| formula | system | theory | remark | result |
|---|---|---|---|---|
| H₂ adsorbed on ethylbenzene-precovered Ru(101̄5) (2.4 PhEt/nm²) | 1.69 nm² cell, PhEt: ethylbenzene | RPBE//rev-vdW-DF2 | a rough estimate, and no saddle | penetration energy of the molecule through the preadsorbed layer vs. gas phase 0.52 eV |
| Mo/o-Hf₀.₅Zr₀.₅O₂/Mo stack in short circuit ((001)-oriented Pca2_1 film, (110)-oriented metal) | 8 cation planes thick, ordered alloy, bcc Mo strained to fit the film, abrupt single-domain model, polarization counted from cubic fluorite, with Sr in place of all the outermost cations and 1 O removed for each outermost cation at its top interface, polarized away from the top interface | PBEsol on r2SCAN+rVV10 geometries | not checked against measurements | normal component of the electric field within the film (negative if directed against the polarisation) -3.9 MV/cm |